Simulation summary

Task: estimate the DD-PBE0 on HSE06 geometries result for Zn on Al's site next to a vacancy of Al in wurtzite AlN [P63mc] (charge 0, spin 1, about Cs symmetry, nucleus: Al with 4 N at 1.87 to 1.88 Å, 3.82 Å from the atom with the most spin, mean of 2 alike) (remark: the ground state is unsure; may be spin-contaminated; the isotropic part lacks core polarization).
Answer: isotropic ²⁷Al HFCC -14.0 MHz and axial part b of the aluminum-27 hyperfine interaction (A∥ = A_iso + 2b) 0.66 MHz